Y4O2IBr3 (#8); rev-vdW-DF2; density of states within about 0.4 eV of the Fermi level 0.520 states/eV per atom; energy of mixing from Y2OBr2 and Y2OI2 in the C2/m structure 2.974 meV/atom
TiIrCoAl (#99), neutral V_Co, supercell of 32 atoms; HISS (remark: doubtful: the cells may be in different spin or electronic states, so their differences needn't come from the stated change); density of states within about 0.4 eV of the Fermi level 0.194 states/eV per atom; net spin moment of the cell 5.277 μB
TaRu3B (#221), neutral Ta_i, supercell of 40 atoms; HSE06; density of states within about 0.4 eV of the Fermi level 0.232 states/eV per atom
Zr3Rh2PdAlIn2 (#38); MS-B86bl; density of states within about 0.4 eV of the Fermi level 0.490 states/eV per atom
ScTaFe4 (#216), neutral Fe_Sc, supercell of 24 atoms; SOGGA; density of states within about 0.4 eV of the Fermi level 0.951 states/eV per atom; spin polarisation near the Fermi level -16.22 %; net spin moment of the cell 29.6 μB; largest spin moment on one atom 2.776 μB
Pt2AuZn6 (#12), Ag_Zn (next to 3 Au, 4 Pt and 5 Zn), 1/24 substitution; GAM; density of states within about 0.4 eV of the Fermi level 0.272 states/eV per atom
Sr3TaGa2O9 (P-3m1); r2SCAN; density of states within about 0.4 eV of the Fermi level 0.440 states/eV per atom
hexagonal Ni3Sn, Rh_Ni, 1/18 substitution; r2SCAN; density of states within about 0.4 eV of the Fermi level 0.851 states/eV per atom
ZrTaSe4 (P-3m1); rVV10; density of states within about 0.4 eV of the Fermi level 0.396 states/eV per atom
HfPd2Ag (#123), neutral V_Ag, supercell of 32 atoms; PBEsol; density of states within about 0.4 eV of the Fermi level 0.361 states/eV per atom
delta-Pd2Al3 (P-3m1), Sn substituting for Pd, 1 in 18; mBEEF; density of states within about 0.4 eV of the Fermi level 0.213 states/eV per atom
LaFe3Ge2 (#194), neutral O_i, supercell of 36 atoms; r²SCAN+rVV10 (remark: doubtful: the cell's symmetry or starting geometry may have kept it from a lower structure); density of states within about 0.4 eV of the Fermi level 0.587 states/eV per atom